Computed values

Compound	System	Method	Remark	Isotropic ¹⁷O hyperfine coupling [MHz]	Principal ¹⁷O hyperfine value (smallest in size) [MHz]	Principal ¹⁷O hyperfine value (middle in size) [MHz]	Principal ¹⁷O hyperfine value (largest in size) [MHz]
a-InGaZnO₄ (low density, 5.53 g/cc)	O atom (neighbours Ga at 1.82 Å (which has 4 O), Zn at 1.94 Å (4 O), Zn at 2.00 Å (4 O), Zn at 2.27 Å (4 O); 2.47 Å from the defect) at interstitial H (charge 0; as H on metal; nearest metals Zn at 1.8 Å, Zn at 1.8 Å, Zn at 2.5 Å, Zn at 2.6 Å and Ga at 2.8 Å)	r2SCAN	a learned potential made the glass; the structure isn't a minimum in HSE06; this form is never the stable one in HSE06	-28.0	-8.9	-9.0	-66.0